Crystal  Symmetry  Case  Functional  Remark  Result
AlHCl* -> AlH* + Cl* on γ-TiAl(110) with Al termination  -  -  rev-vdW-DF2  -  Al-Cl distance in the transition state (breaking bond) 3.40 Å; magnitude of the transition state's imaginary frequency (rigid slab) 51 cm-1; net Bader charge on the adsorbate in the transition state -0.98 e; zero-point correction to the forward barrier -0.03 eV
gaseous Ni(CO)(N2)  -  name: carbonyl(dinitrogen)nickel  ωB97M-V//ωB97X-D3(BJ)  -  N 2p share of the extra electron's orbital in the relaxed anion 56 %; C 2p share of the extra electron's orbital in the relaxed anion 23 %; O 2p share of the extra electron's orbital in the relaxed anion 8 %; share of the extra electron's orbital in the relaxed anion that lies outside the free atoms' occupied shells 14 %; root-mean-square radius of the extra electron's orbital in the relaxed anion 2.4 Å
Si(100)-(2×1) with the dangling bond of every dimer atom saturated by one F  -  B atom (in BCl2; bonded to 2 Cl, and to F of the surface) of reacted BCl3 (split into BCl2F (with F from the slab, with no bond to the surface) and Cl (on Si)), coverage 0.85 per nm²  r2SCAN ΔSCF on r2SCAN+rVV10 geometries  its lab check passed, but had no case like this; other products may be lower; less sure, as electrons probably drifted into a level that the hole pulls down  core-level B 1s binding energy (from the vacuum level of the adsorbate-free surface, calibrated to one measured line) 199.94 eV
a-Al$_{2}$O$_{3}$ slab with 7.2 surface OH per nm²  -  reaction [C6H5N]H* + AlMe3 → [C6H5N]AlMe2* + CH4 (AlMe3 = trimethylaluminium) at a full inhibitor layer of aniline (bound by aniline + OH* → C6H6N* + H2O; 4.5 per nm²), less one molecule per cell,, 1.11 nm² cell, gas at 10 Pa  transition-state theory on ωB97M-V//r2SCAN+rVV10  not checked against measurements; one patch of a glass that a learned potential made; the slab has a lower form; with estimated vibrations  Arrhenius activation energy of the reaction from the adsorbed state (250 °C) 1.04 eV; log10 of the rate constant of the reaction from the adsorbed state in s⁻¹ (250 °C) -0.9; log10 of the reverse rate constant in s⁻¹ (250 °C) -1.4; log10 of the reaction probability per collision (250 °C) -7.2
gas-phase dissociative ionization e⁻ + Si(vinyl)F → Si(vinyl)⁺ + F + 2 e⁻  -  -  B2GP-PLYP-D3(BJ)//ωB97X-D3(BJ)  not checked against measurements  thermochemical threshold energy at 0 K 12.99 eV
aqueous reaction Si(OH)$_{3}$-NH$_{2}$ + OH⁻ (Si–N scission, SiN_x cluster model)  -  1 further explicit water, etchant at 1 mol/L, associative path  ωB97M-V/C-PCM//B3LYP-D4  this method missed its lab check; with so few waters the separated reactants lie too high, so the etchant seems too reactive  Gibbs energy of the product complex relative to the separated reactants (25 °C) -73.4 kJ/mol
monoclinic ordered In$_{0.125}$Al$_{0.875}$N  Cm  point defect Fe$_{\mathrm{In}}$, an ordered alloy  r2SCAN with HSE06 band edges  this method missed its lab check  highest stable charge 2 e; lowest stable charge -1 e
nitrogen substituting for oxygen in amorphous indium gallium zinc oxide (In:Ga:Zn = 3:1:2)  -  at an O site originally bonded to Ga at 1.88 Å, Zn at 2.01 Å, In at 2.10 Å, In at 2.16 Å, Fermi level at the conduction band minimum, against ½N2 and ½O2  DFT-HSE06  a learned potential made the glass; not checked against measurements, and a related check on crystals missed; a single hole may be bound too weakly; one site in one model; may include the glass's own relaxation  formation energy (charge 0) 4.68 eV
polar orthorhombic (Pca21) HfO2 with Al on 6.25% of the cation sites, Y on 6.25% of the cation sites and compensating vacancies on 3.12% of the O sites  -  stress-free, one quasi-random Hf28Al2Y2O62 cell, single domain, axis 1 the long one and 3 along the polarization as counted from fluorite  DFT-PBEsol  not checked against measurements; the polar phase is strongly distorted  elastic constant C11 290 GPa; elastic constant C22 387 GPa; elastic constant C33 380 GPa; elastic constant C23 125 GPa; elastic constant C13 86 GPa; elastic constant C12 114 GPa
the W adatom on bcc W(310)  -  ideal cut  DFT-PBEsol  the same calculation in r2SCAN missed its lab check  migration barrier (along [001]) 2.10 eV; activation energy of diffusion, formation plus migration (along [001]) 2.43 eV; migration barrier (across [001]) 2.91 eV; activation energy of diffusion, formation plus migration (across [001]) 3.23 eV
Rh2Si  Pnma  Rh vacancy  RPBE  the same calculation in r2SCAN missed its lab check on diffusion in compounds  migration barrier (along a) 1.40 eV; activation energy of diffusion, formation plus migration (along a, stoichiometric crystal at 300 °C) 2.73 eV; migration barrier (along b) 0.84 eV; activation energy of diffusion, formation plus migration (along b, stoichiometric crystal at 300 °C) 2.17 eV; migration barrier (along c) 1.40 eV; activation energy of diffusion, formation plus migration (along c, stoichiometric crystal at 300 °C) 2.73 eV
monoclinic CuAl  C2/m  (100) slab, outer planes as cut: Cu/Cu/Al/Al at depths of 0.0/0.2/1.0/1.3 Å, axes: 12.1 × 4.1 × 6.9 Å  optB88-vdW//rev-vdW-DF2  not checked against measurements  work function 4.4 eV
O(2×1)/Mo(110) with threefold-hollow adsorption at θ_O = 0.5  -  I atom (bonded to Hf, and to 3 Mo of the surface) of intact adsorbed HfI4, coverage 0.89 per nm²  PBEsol ΔSCF on r2SCAN+rVV10 geometries  its lab check passed, but had no case like this  core-level I 3d5/2 binding energy (from the Fermi level, calibrated to one measured line) 619.87 eV
gas-phase reaction Co(CO)2(NO)(NMe3) → Co(CO)(NO)(NMe3) + CO  -  -  PBE0-D3(BJ)  this method missed its lab check; the functionals disagree widely  bond dissociation enthalpy at 298 K 129.1 kJ/mol; reaction entropy at 298 K and 1 bar 167 J/(mol K)
low-density amorphous structure of InGaZnO$_{4}$ at 5.24 grams per cubic centimetre  -  Ga atom (with a share of the trapped electrons; neighbours O at 1.88, 1.89 and 1.90 Å; nearest metal Ga at 2.57 Å; 1.6 Å from the defect) at an O vacancy (charge 0; the missing O was bonded to 2 Ga and 2 Zn; nearest metals Ga at 1.5 Å, Ga at 1.6 Å, Zn at 2.5 Å, Zn at 3.3 Å and Zn at 3.6 Å)  DFT-r2SCAN  such values missed their lab check; a learned potential made the glass  quadrupole coupling C_Q of ⁷¹Ga 15.6 MHz; field-gradient asymmetry η 0.25
reaction cyclo[CH(SiCl)CHCHCHCH]* → (Cp)* + SiCl* on Si-terminated ZrSi2(021) (axes c < a < b)  -  -  harmonic transition-state theory on rev-vdW-DF2  this method missed its lab check on barriers  log10 of the forward rate constant in s⁻¹ (200 °C) 11.1; log10 of the forward rate constant in s⁻¹ (300 °C) 11.6; log10 of the forward rate constant in s⁻¹ (400 °C) 12.0; log10 of the backward rate constant in s⁻¹ (300 °C, per site at unit coverages) 5.2
amorphous SiOCN with 11 at.% H (Si$_{40}$O$_{40}$N$_{18}$C$_{10}$H$_{14}$ model)  -  one CH4 molecule, at one cell's bottleneck, in a ring of 7 Si, 2 N and 5 O atoms, centred 1.83 Å from the nearest atom of the undisturbed glass, closest contact H to O 1.96 Å  PBE0-D3(BJ) on r2SCAN+rVV10 geometries  not checked against measurements; the glass is a bond-switching model  barrier to permeation (highest point of the easiest path through the glass, relative to the free gas) 2.94 eV; barrier to diffusion (highest point of the easiest path through the glass, relative to the lowest site) 3.36 eV
one Ni atom on suspended single-layer 1H-TaS$_{2}$ containing one Ta vacancy  -  -  rev-vdW-DF2  the same calculation in r2SCAN+rVV10 missed its lab check  binding energy (at its deepest site, against the free atom, positive if bound) 7.43 eV; energy relative to the free atom (at the transition state for passing through) -7.16 eV; energy relative to bulk Ni (at its deepest site) -2.55 eV; energy relative to bulk Ni (at the transition state for passing through) -2.28 eV; energy relative to an adatom on the pristine sheet (at its deepest site) -3.13 eV; energy relative to an adatom on the pristine sheet (at the transition state for passing through) -2.85 eV
β-Si3N4(0001) with 6.0 NH2 and 6.0 NH per nm²  -  band of the wag of CH2 bonded to C and N (mixed with the umbrella of CH3 bonded to C; 2 modes per cell) at the reacting site after the step N-H* + Hf(NEtMe)4 → N-Hf(NEtMe)3* + HNEtMe, 1.5 nm² cell  DFT-PBEsol  such values missed their lab check in r2SCAN+rVV10; the product may have lower forms  harmonic wavenumber (intensity-weighted mean) 1332 cm-1
the reaction Ni(CH2CHCH2)2* + H* → Ni(CH2CHCH2)* + CH3CHCH2* on Si-terminated NiSi2(111)  -  -  rev-vdW-DF2  this method puts whole depositions too far uphill  reaction energy (each species adsorbed separately) -0.73 eV
gaseous MoCl5(NHMe2)⁺  -  singlet, cation of: pentachloro(dimethylamine)molybdenum  ωB97X-D3(BJ)  a ground state's spin is unsure  zero-point energy 2.870 eV
In-deficient site (V_In) with 2 H added, close to the a-HfO$_{2}$/a-In$_{3}$GaZn$_{2}$O$_{8}$ interface  -  3.2 Å into the amorphous In3GaZn2O8 from interface 1  HISS  one site in one model; includes a wider rearrangement of the stack; the passivant doesn't stay bonded at the defect; not checked against measurements  passivation reaction energy (negative if exothermic) exchanging atoms with H2 molecules (Fermi level at mid-gap of amorphous In3GaZn2O8) -4.62 eV
interstitial N at the (211) twin boundary in θ-CuAl2  -  one solute atom per 0.74 nm²  RPBE  not checked against measurements  segregation energy from an interstitial site in bulk CuAl2 (negative if bound) (most stable site) -0.24 eV
ferroelectric t-PbTiO$_{3}$(001) (P4mm) between (001)-oriented platinum plates with no voltage across them  -  17 cation planes thick, ending in TiO2, fcc Pt strained to fit the film, abrupt single-domain model, with Hf in place of all the outermost cations at its top interface, at the top electrode  PBEsol on r2SCAN+rVV10 geometries  the same calculation in r2SCAN+rVV10 missed its lab check; a band edge may be pinned at the Fermi level; includes any change in the interface's bonding  change in the electron barrier on polarization switching (pointing away from the electrode minus toward it) -1.01 eV